Computed values

* BiTe (P-3m1), point defect Pt_Bi (site 2 of 3), site fraction 1/18: vdW-DF2 total spin magnetic moment of the cell 0.998 μ_B, largest single-site spin moment (m_max) 0.227 μ_B
* TiTa2Nb6 (C2/m), (001) surface, 20.1 Å film: DFT (PBEsol) density of states within about 0.2 eV of the Fermi energy 1.422 states/eV per atom
* Ni2ZrGe2 (P4/nmm), Ga substituting for Ge (5-fold site), 1 in 16: DFT (LDA) (remark: doubtful: it includes the strain energy of another functional's geometry) substitutional energy 0.55 eV
* (0 1 0)-oriented Sc₅ZrP₆ surface (C2/m), thickness t = 16.7 Å: r2SCAN+SOC computed band-gap energy 0.00 eV
* CdZn3S2Te2 (P3m1), Se substituting for Te (site 1 of 2), 1 in 8: vdW-DF3-opt1 computed widest DOS gap near the Fermi level EF 0.280 eV, computed energy gap between occupied and unoccupied states 0.280 eV
* GaS₂ (P-1), point defect Cd_Ga, site fraction 1/12: r2SCAN+D3(BJ) total spin magnetic moment of the cell 1 μ_B, largest single-site spin moment (m_max) 0.206 μ_B
* Ta₅Cr (Cmmm): DFT (PBEsol) bulk modulus 212 GPa
* (11-20)-oriented Ti₃Cu₄Al₂ surface (P-3m1), thickness t = 8.5 Å: DFT (r2SCAN) surface energy γ 1.83 J m-2